crystal  space group  case  method  remark  result
amorphous Si3N4 with 4.3 NH2 and 4.3 NH per nm²  -  etch step (*N)3Si(NH2) + HF(g) + NH3(g) → (*N)2SiF(NH2) + *NH + NH3(g) (HF breaking the Si-N back bond, with NH3 as the proton's relay), at the Si that starts bonded to N at 1.73, N at 1.73, N at 1.79 and N at 1.79 Å, whose 1.79 Å bond breaks, 1.16 nm² cell  r2SCAN+rVV10  this method missed its lab check on barriers; a higher saddle may lie on the way; a lower path may exist; its edge-sharing tetrahedra may be unusually reactive; one patch of a glass that a learned potential made; one site of one small amorphous model; other bonds change too; the saddle covers only a later part of the step; the surface is metastable, as it has a lower form  E_act (adsorbed reactants → TS) 1.00 eV; ΔETS vs. isolated reactants -0.51 eV; max(E_later − E_earlier) over all pairs of states on the reaction pathway, desorption included 1.00 eV
4H-SiC  #186  complex formed by P replacing Si and Cl replacing C, 4H polytype, charge -1, spin 1/2, on the hexagonal site of C and the quasi-cubic site of Si, about C1 symmetry, nucleus: Si with 3 C at 1.83 to 1.84 Å and 1 Cl at 2.41 Å, with the most spin  PBEsol on HSE06 geometries  the isotropic part lacks core polarization  ²⁹Si Fermi contact term -69.6 MHz; axial spin-dipolar term b of the ²⁹Si A-tensor (A∥ = a_iso + 2b) -33.7 MHz